Calculated properties

HSE06 ΔSCF predicts that a Si atom (bonded to 1 O at 1.66 Å and 3 Si at 2.34 to 2.46 Å; 2.9 Å from the defect's centre; 2.0 Å into the Si from the interface) at interstitial H (charge 0; spin moment 1 μB; 0.1 Å into the Si from the interface) in a stack of SiO2 on Si(001) (model 2) (remark: atoms' shifts narrowly missed their lab check; one small model of the interface; the mean of any spin-split line; the frozen core made Si's shifts 12% too large in test molecules) has an EB(Si 2p, with defect) − EB(Si 2p, same atom without defect) of -0.02 eV.
r²SCAN ΔSCF predicts that N on Si's site next to interstitial Ni in diamond cubic Si in Fd-3m (charge +1, atom: Si with 1 N at 1.93 Å, 3 Si at 2.36 to 2.45 Å and 1 Ni at 2.42 Å, 1.9 Å from the defect) (remark: such values missed their lab check; one k-point can split like atoms by about 0.3 eV; the frozen core may make Si's shifts 10 to 20% too large) has a Si 2p XPS chemical shift relative to the defect-free host of 1.29 eV, an initial-state term of ΔEB(Si 2p) (defective minus perfect crystal) of 1.25 eV and a core-hole screening component of the silicon 2p XPS chemical shift vs. the defect-free crystal of 0.04 eV.